Formula & Symmetry & Case & Theory & Remark & Oxygen-17 hyperfine interaction tensor eigenvalue closest to zero [MHz] & Intermediate-magnitude principal value of the ¹⁷O hyperfine tensor [MHz] & Largest-magnitude principal value of the ¹⁷O hyperfine tensor [MHz] & Core correction A$_{1c}$ to the ¹⁷O Fermi-contact hyperfine coupling [MHz] \\
\hline
monoclinic HfO$_2$ & #14 & Hf vacancy, charge -1, spin 1/2, about C1 symmetry, nucleus: O with 1 O at 1.32 Å and 2 Hf at 2.17 to 2.36 Å, 1.32 Å from the atom with the most spin & DFT-HSE06 & the state is in doubt & 21.2 & 24.9 & -143 & 44.4 \\
α-quartz SiO$_2$ & - & Fe interstitial, charge +1, spin 3/2, about C2 symmetry, nucleus: O with 2 Si at 1.61 to 1.63 Å, 2.95 Å from the atom with the most spin, mean of 2 alike & DFT-HSE06 & - & 0.14 & 1.42 & 1.49 & 0.06 \\